Computed values

According to rev-vdW-DF2, the elementary step SiH₃CH₃* → CH₃* + SiH₃* on CoSi(100) with mixed Co/Si termination (remark: not checked against measurements) has a ΔE_rxn (species adsorbed separately) of -0.07 eV.
According to LAK on r2SCAN geometries, an H atom (neighbours Zn at 1.66 Å (which has 3 O), Ga at 1.72 Å (4 O); nearest O at 2.44 and 2.50 Å) at an O vacancy holding one H (charge -1; as H on metal; the missing O was bonded to 1 In, 1 Ga and 1 Zn; nearest metals Zn at 1.5 Å, Ga at 2.0 Å, In at 2.8 Å, In at 3.2 Å and Ga at 3.3 Å) in a-InGaZnO₄ (cooling rate 270 K/ps) (remark: such values missed their lab check, which had only other elements; a learned potential made the glass; it may ionize in a larger cell; metals trap two of the electrons, and in HSE06 such forms are almost never as stable as charge +1) has a ²H NMR quadrupolar coupling parameter C_Q of 0.088 MHz and an electric field gradient asymmetry parameter of 0.12.
At the DFT-r2SCAN level, polar orthorhombic (Pca21) ZrO2 with Y on 6.25% of the cation sites, Ge on 3.12% of the cation sites and compensating vacancies on 1.56% of the O sites (stress-free, one quasi-random Zr29Y2GeO63 cell, uniform polarization reversal through the tetragonal structure) (remark: the same calculation in r2SCAN+rVV10 missed its lab check; real films switch at far lower fields) shows an intrinsic switching field from the maximum slope of the energy path, forward of 7.8 MV/cm and an intrinsic Ec from the steepest slope of the path (backward) of 4.8 MV/cm.
At the ωB97M-V//ωB97X-D3(BJ) level, loss of SH⁺ from gaseous B(SH)₃⁺ to leave neutral B(SH)₂ (remark: not checked against measurements) shows a 0 K dissociation energy of 5.12 eV.
At the B2GP-PLYP-D3(BJ)//ωB97X-D3(BJ) level, electron-impact cracking of YH₂(NH₂) gas to YH₂⁺ + NH₂ + 2e⁻ (remark: not checked against measurements) shows a thermochemical threshold Eth(0 K) of 10.55 eV.
At the transition-state theory on rev-vdW-DF2//r2SCAN+rVV10 level, the reaction N-H* + MoCl5 → N-MoCl4* + HCl at a full inhibitor layer of 1,2,4-triazole (bound by triazole + NH2* → C2H2N3* + NH3; 3.4 per nm²), less one molecule per cell, on a-Si₃N₄ with 4.3 NH₂/nm² and 4.3 NH/nm² (lateral cell area 1.16 nm², under 10 Pa of gas) (remark: not checked against measurements; an unconfirmed saddle; its edge-sharing tetrahedra may be unusually reactive; one patch of a glass that a learned potential made; the slab has a lower form; with estimated vibrations) shows an activation energy for reaction out of the adsorbed state from the Arrhenius equation at 400 °C of 1.55 eV, a log10(k/s⁻¹) from the adsorbed state at 400 °C of 1.6, a log10 kr (reverse reaction, kr in s⁻¹) at 400 °C of 11.0 and a log10 of the reactive sticking coefficient at 400 °C of -5.7.
According to transition-state theory on rev-vdW-DF2//r2SCAN+rVV10, the reaction O-H* + SiH3(NiPr2) → O-SiH3* + HNiPr2 (first ligand exchange) on α-cristobalite SiO2(101) with 4.9 single silanols per nm² (1.63 nm² cell) (remark: r2SCAN+rVV10 missed its lab check on barriers) has a common logarithm of the rate constant in s⁻¹ for the adsorbed reactant to cross the barrier at 100 °C of 7.1, a common logarithm of the rate constant in s⁻¹ for the adsorbed reactant to cross the barrier at 200 °C of 8.2, a common logarithm of the rate constant in s⁻¹ for the adsorbed reactant to cross the barrier at 300 °C of 8.9 and a common logarithm of the rate constant in s⁻¹ for the adsorbed reactant to cross the barrier at 400 °C of 9.4.
According to harmonic transition-state theory on optB88-vdW//rev-vdW-DF2, the reaction Ti(N(CH3)2)2(HCl)(NH)Cl* → Ti(N(CH3)2)2(NH)Cl* + HCl* on N/Ti-terminated TiN(100) (remark: the same calculation in rev-vdW-DF2 missed its lab check on barriers; freeing the products takes more than this barrier; only an estimate, as no saddle converged; a reactant or product has no intact minimum) has a log10(kf/s⁻¹) at 200 °C of 10.5, a log10(kf/s⁻¹) at 300 °C of 10.9 and a log10(kf/s⁻¹) at 400 °C of 11.2.
At the r2SCAN+rVV10 level, initially bare (101̄0)-oriented AlN after a surface uptake of 6.5 × 10¹⁴ HCl/cm² (cell area 0.93 nm²) shows an E_VBM − E_vac for the upper half of the slab of -7.04 eV and a LUMO energy of the top half of the slab with respect to the vacuum level of -2.88 eV.
At the RPBE//rev-vdW-DF2 level, CH₂(a) → CH(a) + H(a) on the Mo(110) facet (remark: not checked against measurements) shows a ΔE_rxn (species adsorbed separately) of -0.75 eV.
According to ωB97M(2)//PBE0-D3(BJ), the gas-phase reaction CH3CH(OH)CH2NCH2 → CH2CHCH2NCH2 + H2O (remark: the same calculation in ωB97M-V missed its lab check on main-group barriers) has an Eyring activation enthalpy at 298 K (single step) of 275.7 kJ mol⁻¹.
According to DFT (LDA), a rutile TiO₂ supercell (8 formula units) with 5 Hf substituting for Ti (a single stress-free quasirandom cell of Imm2 symmetry, ideal rutile axes ordered so that a ≤ b) (remark: not checked against measurements) has a cell length a of 4.718 Å, a cell parameter along the b axis of 4.718 Å, a c of 3.090 Å, a cell volume per formula unit of 34.40 Å3 and a largest absolute difference between a cell angle and 90° of 0.6 degrees.
According to DFT-HSE06, interstitial Ni in α-GeSe [Pnma] (remark: a lower state may be missing; this method missed its lab check on levels) has a zero-phonon line for hole capture in charge state 0 of 0.77 eV, a relaxation energy for hole capture in charge state 0 of 0.37 eV, an avg. phonon energy (h⁺ capture at q = 0) of 18 meV, a lower limit of the Huang-Rhys parameter for hole capture at q = 0 of 19.9, a classical hole capture barrier (q = 0) of 0.11 eV and a PL band maximum ħω_max for radiative capture of a VBM hole in charge state 0 of 0.41 eV.
At the TASK level, cubic Nb [Im3̄m] (remark: not checked against measurements) shows a ballistic-limit conductance per cross-sectional area, current crossing the (001) plane of 1.93 ×10¹⁵ S/m², a ballistic-limit conductance per cross-sectional area, current crossing the (110) plane of 1.87 ×10¹⁵ S/m², a ballistic-limit conductance per cross-sectional area, current crossing the (111) plane of 1.88 ×10¹⁵ S/m² and a ballistic conductance per area, mean over all planes of 1.90 ×10¹⁵ S/m².
According to rev-vdW-DF2, CH₃C(O)NCH(a) → CH₃C(O)NC(a) + H(a) on the Ru(0001) facet (remark: this method missed its lab check) has a transition-state energy relative to the adsorbed reactant of 0.56 eV.
According to transition-state theory on r2SCAN+rVV10, the reaction Si-O + H2 → Si-H + H-O of one molecule with one Si-O bond in amorphous silicon oxycarbide with 9% C and no H (modelled as Si42C10O64) (at one 1.67 Å bond picked for a low transition state, with the attacked Si bonded to 4 O, and the leaving O to 2 Si at an angle of 158° to the bond) (remark: not checked against measurements; the glass is a bond-switching model; no tunnelling or back reaction) has a pre-exponential factor including the ZPE term at 900 °C (log10 of the value in s⁻¹) of 9.0.
At the LAK on r2SCAN geometries level, a Zn atom (bonded to 4 O; 2.70 Å from the defect) at interstitial H (charge -1; as H on metal; nearest metals Zn at 1.7 Å, Ga at 1.7 Å, Zn at 2.3 Å, Zn at 2.7 Å and Ga at 3.1 Å) in amorphous mixed oxide of indium, gallium and zinc in the atomic proportions 4:1:1 (remark: such values missed their lab check; a learned potential made the glass; usually not the lowest form at this charge; the sign means little, as η is near 1) shows a C_Q(⁶⁷Zn) of -16.0 MHz.
At the TASK level, an O vacancy with added NH near the interface of amorphous Al2O3 on amorphous InGaZnO4 (6.4 Å into the amorphous InGaZnO4 from interface 1) (remark: one site in one model; the passivant doesn't stay bonded at the defect; includes a wider rearrangement of the stack; the same calculation in HSE06 missed its lab check) shows a (+4/0) charge transition level above the a-InGaZnO₄ VBM of 1.07 eV.
According to r2SCAN+rVV10, a single Mo adatom on Cu(100) with Mg in a quarter of its top layer (remark: this method missed its lab check on metal adatoms; the adatom is metastable, as it's lower once it enters or rearranges the surface; the added element's arrangement is assumed) has an adsorption energy relative to the free atom (negative = bound) of -2.544 eV.
At the B2GP-PLYP-D3(BJ)//ωB97X-D3(BJ) level, electron-impact ion-pair formation from gas-phase YCl₃(CO) producing YCl₃⁻ and CO⁺ (remark: not checked against measurements) shows a thermochemical threshold Eth(0 K) of 13.17 eV.
According to CCSD(T)//ωB97X-D3(BJ), the gas-phase dissociative ionization e⁻ + AlF3(NCMe) → AlF2(NCMe) + F⁺ + 2 e⁻ (NCMe: acetonitrile) (remark: not checked against measurements) has a thermochemical threshold Eth(0 K) of 24.54 eV.
According to binary-encounter-Bethe (BEB) theory on Hartree-Fock orbitals with an ωB97M-V threshold, gaseous RhHF2 (name: difluorohydridorhodium) (remark: not checked against measurements; Hartree-Fock's electronic state may differ from DFT's) has a peak value of the total electron ionisation cross-section Q_ion of 6.54 Å² and a peak position of the electron-impact ionization cross section of 109 eV.
At the DFT-r2SCAN level, Cl bound to the Al vacancy in tetragonal TiAl₃ [I4/mmm] (lowest-energy Al site, Cl coordinated by 4 Ti and 8 Al, vacancy formation energy included, Cl from HCl releasing H₂, Al referenced to the pure element) (remark: not checked against measurements) shows a heat of solution without zero-point correction of 2.28 eV and a dissolution energy including zero-point vibrational energy of 2.27 eV.
At the r2SCAN on r2SCAN+rVV10 geometries level, a freestanding ZnO thin film with (101̄0) orientation and 6 cation layers derived from the wurtzite structure (P63mc) ((2×1) cell, 2 H₂O(ads)/34 Å² on each side) (remark: not checked against measurements) shows a total energy referenced to the bulk P63mc wurtzite crystal and isolated H₂O molecules (T = 0 K) of -36.4 meV per cation.